DFT results

amorphous SiO<sub>2</sub>/amorphous InGaZnO<sub>4</sub> heterostructure, In atom (bonded to 3 O at 2.03 to 2.18 Å and 1 In at 2.75 Å; 2.9 Å from the defect's centre; 1.1 Å into the amorphous InGaZnO4 from the interface) at an O vacancy with added H (charge +1; 1.3 Å into the amorphous SiO2 from the interface) in a stack by hybrid DFT (HSE06) (remark: one small model of the interface; includes a wider rearrangement of the stack; atoms move off their sites; the passivant doesn't stay bonded at the defect; a lower structure may be missing) => In IAO charge (ground state) 0.80 e
amorphous Al2O3 on amorphous In3GaZn2O8, In atom (bonded to 5 O at 2.04 to 2.48 Å; 4.1 Å from the defect's centre; 1.1 Å into the amorphous In3GaZn2O8 from the interface) at an O vacancy with added H (charge +3; 1.2 Å into the amorphous In3GaZn2O8 from the interface) in a stack by hybrid DFT (HSE06) (remark: one small model of the interface; includes a wider rearrangement of the stack; atoms move off their sites; the passivant doesn't stay bonded at the defect) => In IAO charge (ground state) 1.23 e